* clean Si(100)-p(2×2) asymmetric-dimer surface after addition of 10.2 Cl/nm², one impact of a neutral 15 eV Ar atom, normal incidence, aimed 0.1 Å from the highest atom (Cl), path passing 0.10 Å from Cl 1.0 Å above the top and 1.68 Å from Si at the top, slab at 0 K: r²SCAN (remark: not checked against measurements; one trajectory, not a mean) net impact-induced energy change after slab relaxation, counting departed species at rest and taking the unimpacted slab plus free projectile as zero 3.71 eV
* amorphous Si2N2O with 1.7 NH2, 3.4 OH and 3.4 NH per nm², etch step (*N)(*O)2SiF + HF(g) → (*O)2SiF2 + *NH (HF breaking the Si-N back bond), at the Si that starts bonded to F at 1.59, O at 1.62, O at 1.62 and N at 1.70 Å, whose 1.70 Å bond breaks, 1.18 nm² cell: RPBE//r2SCAN+rVV10 (remark: not checked against measurements; one patch of a glass that a learned potential made; one site of one small amorphous model; the surface is metastable, as it has a lower form) ΔE_ads prior to reaction (< 0 when bound) -0.48 eV
* amorphous In-Zn-O with In:Zn = 1:3, Zn atom (bonded to 4 O; 3.09 Å from the defect) at interstitial H (charge +1; as a hydroxyl; nearest metals Zn at 2.2 Å, Zn at 2.5 Å, In at 2.7 Å, In at 2.8 Å and Zn at 2.8 Å): r²SCAN (remark: not checked against measurements; a learned potential made the glass; without the cell's charged background, about 0.2 eV higher per unit of positive charge; with the core hole its sign may differ) Zn 1s XPS binding energy shift (initial-state approximation) referenced to the mean of all Zn sites in the defect-free film -0.09 eV, initial-state chemical shift of the Zn 1s XPS binding energy from the same atom's defect-free value 0.08 eV
* a bilayer of GaSe-type Ga2SeTe (Te-Ga-Ga-Se from the bottom) on ZrSe2 in AbC CaaC stacking, sites lettered from the bottom, anions in capitals, strained to a common lattice: HSE06-D3(BJ) on r2SCAN+rVV10 geometries (remark: not checked against measurements) ΔV (top vacuum − bottom vacuum) -203.0 mV